Computed values

* lithium niobium bismuth oxide Li2NbBiO6 [R-3], (11-20)-oriented surface, 10.4 Å film: PBEsol ionization energy 7.2 eV
* InAlS3 [P63/mmc], (10-10) surface, 6.8 Å film: PBEsol ionization energy 5.7 eV
* SiO2, film with its surfaces parallel to the (110) planes, about 11 Å thick: r2SCAN ionization energy 8.5 eV
* zircon-type ScPO4(110) surface [I41/amd], 9.4 Å film: PBE ionization energy 7.8 eV
* GaAlN2, (11-20) film, about 8 Å thick, with Sc for the outermost Ga: LDA ionization energy 4.5 eV
* WSeTe, two-dimensional (2D) nanosheet: WC ionization energy 5.1 eV
* In3Ga2P3As2(11-20) surface [R3m], 4.1 Å film: PBE+D3 ionization energy 5.4 eV
* Cu2GaAlO4 [Pnnm], (001) surface, 5.8 Å film: PBE ionization energy 4.8 eV